Compound & Symmetry & measured & Theory & Remark & Energy of formation [eV per atom] \\
\hline
CoPtPdZn & Pmm2, no. 25 & - & GGA-PBEsol & doubtful: it includes the strain energy of another functional's geometry & -0.21 \\
BaFe2ZrO6 & P4/mmm & - & rSCAN & - & -2.24 \\
TiTa$_{2}$NbO$_{8}$ & Immm, no. 71 & - & DFT-LDA & doubtful: it includes the strain energy of another functional's geometry & -3.08 \\
Hg3SeTe2 & P3m1 & - & GGA-PBE & - & -0.17 \\
SnSi$_{7}$C$_{8}$ & R3m, no. 160 & - & GGA-PBEsol & - & -0.07 \\
AlB$_{3}$N$_{2}$As$_{2}$ & R3m, no. 160 & - & GGA-PBEsol & - & -0.25 \\
InGaP$_{2}$ & P3m1, no. 156 & - & GGA-PBEsol & - & -0.25 \\
SnZnO$_{2}$ & R$\bar{3}$m, no. 166 & - & GGA-PBE & - & -0.96 \\
ScNbSi$_{4}$ & F222, no. 22 & - & r²SCAN & doubtful: it includes the strain energy of another functional's geometry & -0.42 \\
SnSiGe2 & R3m & - & DFT-LDA & - & 0.08 \\
Ruddlesden-Popper Ba$_{3}$Zr$_{2}$S$_{7}$ & I4/mmm, no. 139 & - & GGA-PBEsol & - & -1.94 \\
SnSi$_{3}$O$_{8}$ & P3m1, no. 156 & - & r2SCAN+rVV10 & - & -2.52 \\
CoNiCuAl3 & Cmcm & - & SevenNet-0 (machine-learned potential) & doubtful: it relaxed to a cell whose proportions differ from the given one's by over 8% & -0.40 \\
SrMnCoAs$_{2}$ & I$\bar{4}$m2, no. 119 & - & DFT-LDA & doubtful: it includes the strain energy of another functional's geometry & -0.61 \\
HfMoO$_{5}$ & I4mm, no. 107 & - & r²SCAN & - & -2.67 \\
Ni$_{6}$GeSi$_{5}$ & Pmm2, no. 25 & - & SevenNet-l3i5 (machine-learned potential) & doubtful: it relaxed to a cell whose proportions differ from the given one's by over 8% & -0.41 \\
Si$_{5}$C$_{4}$Ge & Cm, no. 8 & - & PET-OMAD-S (machine-learned potential) & - & -0.02 \\
BaCaHf$_{2}$O$_{6}$ & Pm, no. 6 & - & GGA-PBE & doubtful: it includes the strain energy of another functional's geometry & -3.33 \\
tetragonal BaNi2As2 & I4/mmm & - & SevenNet-0 (machine-learned potential) & - & -0.68 \\
FeB$_{2}$O$_{4}$F & P1, no. 1 & - & PBE+U & - & -2.45 \\
columbite titania & - & TiO2 (phase not stated): formation enthalpy = -944 kJ/mol (298 K) & r²SCAN & doubtful: it includes the strain energy of another functional's geometry & -3.34 \\
Pb2HfSnO6 & I4/m & - & GGA-PBEsol & doubtful: it includes the strain energy of another functional's geometry & -2.06 \\
Mn$_{2}$AuIn & P4/mmm, no. 123 & - & r²SCAN & doubtful: it includes the strain energy of another functional's geometry & -0.18 \\
Mg$_{3}$Au & P6$_{3}$/mmc, no. 194 & - & PET-MAD-S 1.6 (machine-learned potential) & - & -0.37 \\